Computed values

Task: estimate the r2SCAN result for substitutional Y in elemental silicon (overall spin moment 1 μB when the defect charge is 0, 0 μB when it is -1) (remark: such values missed their lab check).
Answer: emission width at 0 K (electron capture at charge 0) 0.09 eV and emission width at 0 K (hole capture at charge -1) 0.06 eV

Task: estimate the HISS result for P on the O site in monoclinic hafnium(IV) oxide (at the O site with 3 Hf neighbors (average distance 2.08 Å), spin moment 0 μB in the +5 charge state and 1 μB in the +4 charge state, with the +4 charge state in a metastable structure) (remark: it has rearranged away from the named sites; one charge is never the lowest (negative U); an unsure charge correction; such values missed their lab check).
Answer: emission width at 0 K (electron capture at charge +5) 0.46 eV

Q: What does HSE06 give for Cd on the Si site in 4H-carborundum (space group P63mc, no. 186) (at the h site of Si, total magnetic moment 2 μ_B for q = 0 and 1 μ_B for q = -1) (remark: such values missed their lab check)?
A: The emission width at 0 K (hole capture at charge -1) is 0.33 eV.

Q: What does DD-r2SCAN give for As on Si's site in β-Si3N4 (space group P63/m) (net spin 0 μB at charge -1 and 1 μB at charge -2) (remark: it has rearranged away from the named sites; one charge is never the lowest (negative U); such values missed their lab check)?
A: The emission width at 0 K (hole capture at charge -2) is 0.60 eV.

Q: What does r2SCAN give for Mo on the Zr site in monoclinic zirconium(IV) oxide (overall spin moment 2 μB when the defect charge is 0, 3 μB when it is -1) (remark: the host also self-traps holes; such values missed their lab check)?
A: The emission width at 0 K (hole capture at charge -1) is 0.50 eV.

Task: estimate the HISS result for an interstitial W atom in gallium mononitride (total magnetization (μB): 2 for q = +2, 1 for q = +1, metastable minimum for q = +1) (remark: such values missed their lab check).
Answer: emission width at 0 K (hole capture at charge +1) 0.39 eV

Task: estimate the r2SCAN result for a vacancy of O in α-Al2O3 (space group R-3c) (net spin 0 μB at charge +2 and 1 μB at charge +1) (remark: such values missed their lab check).
Answer: emission width at 0 K (electron capture at charge +2) 0.76 eV and emission width at 0 K (hole capture at charge +1) 0.75 eV

Task: estimate the HISS result for Pd on Si's site in alpha-quartz SiO2 (space group P3221) (net spin 1 μB at charge +1 and 2 μB at charge 0) (remark: the spin is unsure; a lower state was found; such values missed their lab check).
Answer: emission width at 0 K (electron capture at charge +1) 0.61 eV

Task: estimate the HISS result for an Al-site vacancy adjacent to Y on the Al site in aluminium nitride (total magnetization (μB): 1 for q = -2, 0 for q = -3, metastable minimum for q = -3) (remark: such values missed their lab check).
Answer: emission width at 0 K (electron capture at charge -2) 0.52 eV

Task: estimate the HISS result for an interstitial C atom in beta-gallium sesquioxide (overall spin moment 1 μB when the defect charge is -1, 0 μB when it is -2) (remark: the host also self-traps holes; such values missed their lab check).
Answer: emission width at 0 K (hole capture at charge -2) 0.57 eV

Q: What does DD-r2SCAN give for W on the Ga site in gallium monophosphide (overall spin moment 1 μB when the defect charge is 0, 0 μB when it is -1) (remark: such values missed their lab check)?
A: The emission width at 0 K (electron capture at charge 0) is 0.12 eV and the emission width at 0 K (hole capture at charge -1) is 0.12 eV.

Q: What does DD-r2SCAN give for an O-site vacancy in monoclinic hafnium zirconate (space group Pc, no. 7) (O site, CN = 2 Hf + 2 Zr, ⟨d⟩ = 2.19 Å, M = 1 μB (q = -1) and 0 μB (q = -2)) (remark: the host also self-traps holes; such values missed their lab check)?
A: The emission width at 0 K (hole capture at charge -2) is 0.48 eV.